Calculated properties

Q: What does DFT-PBE give for BaV4P4 (Cmce)?
A: The formation enthalpy is 0.01 eV atom⁻¹.

Task: estimate the rVV10 result for SnMoS₄ (tin molybdenum sulfide) (P-6m2, #187).
Answer: formation enthalpy -0.50 eV atom⁻¹

Task: estimate the PBE+D3(BJ) result for ScSbSe₃ (Pnma, #62).
Answer: formation enthalpy -0.96 eV atom⁻¹

Q: What does r²SCAN+rVV10 give for ZrPCl (P3m1, #156)?
A: The formation enthalpy is -1.37 eV atom⁻¹.